Computed values

Q: What does transition-state theory on ωB97M-V//r²SCAN+rVV10 give for the reaction N-H* + Ru(tmm)(CO)3 → N-Ru(CO)3(tmm·H)* (Ru(tmm)(CO)3 = tricarbonyl(trimethylenemethane)ruthenium) at a full inhibitor layer of 2,2,6,6-tetramethyl-3,5-heptanedione (enol) (bound by Hthd + NH2* → C11H19O2* + NH3; 1.7 per nm²), less one molecule per cell, on amorphous Si3N4 with 4.3 NH2 and 4.3 NH per nm² (1.16 nm² cell, gas at 10 Pa) (remark: not checked against measurements; from a constrained structure, not a true saddle; its edge-sharing tetrahedra may be unusually reactive; one patch of a glass that a learned potential made; the reference layer relaxed to a lower form; the slab has a lower form; the true top may be higher; with estimated vibrations)?
A: The Arrhenius activation energy for reaction from the adsorbed state (250 °C) is 1.39 eV, the log10 of the forward rate constant from the adsorbed state (s⁻¹) at 250 °C is -0.2, the log10(k_−1/s⁻¹) for the reverse step at 250 °C is 4.9 and the log10 of the gross forward rate per site in s⁻¹ at 250 °C, not corrected for the reverse reaction is -6.1.

Q: What does transition-state theory on rev-vdW-DF2//r²SCAN+rVV10 give for the reaction Ru(EtCp)(dmpd) → C14H19Ru* + H* (by C-H scission; Ru(EtCp)(dmpd) = (2,4-dimethylpentadienyl)(ethylcyclopentadienyl)ruthenium) at a full inhibitor layer of acetic acid (bound by AcOH → C2H3O2* + ½ H2; 7.6 per nm²) on Ru (0001), bare (surface cell area 1.57 nm², p = 10 Pa) (remark: not checked against measurements; from a constrained structure, not a true saddle; the inhibitors move aside, over an unknown barrier; with estimated vibrations)?
A: The Arrhenius activation energy for reaction from the adsorbed state (250 °C) is 3.68 eV, the log10 of the forward rate constant from the adsorbed state (s⁻¹) at 250 °C is -21.4 and the log10 of the reactive uptake coefficient at 250 °C is -37.5.

Task: estimate the transition-state theory on r²SCAN+rVV10 result for the reaction O-H* + Ru(tmm)(CO)3 → O-Ru(CO)3(tmm·H)* (Ru(tmm)(CO)3 = tricarbonyl(trimethylenemethane)ruthenium) at a full inhibitor layer of butyl(dimethylamino)dimethylsilane (bound by SiMe2(nBu)(NMe2) + H* → SiC6H15* + C2H7N; 2.1 per nm²) on amorphous SiO2 with 4.1 OH per nm² (1.45 nm² cell, gas at 10 Pa) (remark: not checked against measurements; from a constrained structure, not a true saddle; one patch of a glass that a learned potential made; the slab has a lower form; with estimated vibrations).
Answer: Arrhenius activation energy for reaction from the adsorbed state (250 °C) 1.42 eV, log10(A / s⁻¹) for the reaction from the adsorbed state at 250 °C 11.9, log10 of the forward rate constant from the adsorbed state (s⁻¹) at 250 °C -1.8, log10(k_−1/s⁻¹) for the reverse step at 250 °C 4.7 and log10 of the gross forward rate per site in s⁻¹ at 250 °C, not corrected for the reverse reaction -12.2

Task: estimate the transition-state theory on optB88-vdW//r²SCAN+rVV10 result for the reaction Hf(OtBu)4 → C16H35HfO4* + H* (by C-H scission; Hf(OtBu)4 = tetrakis(tert-butoxo)hafnium) at a full inhibitor layer of acetylacetone (enol) (bound by Hacac → C5H7O2* + ½ H2; 2.7 per nm²) on W (110), bare (surface cell area 1.48 nm², p = 10 Pa) (remark: not checked against measurements; with estimated vibrations).
Answer: Arrhenius activation energy for reaction from the adsorbed state (250 °C) 2.56 eV, log10 of the forward rate constant from the adsorbed state (s⁻¹) at 250 °C -14.9, log10(k_−1/s⁻¹) for the reverse step at 250 °C 12.3 and log10 of the reactive uptake coefficient at 250 °C -26.0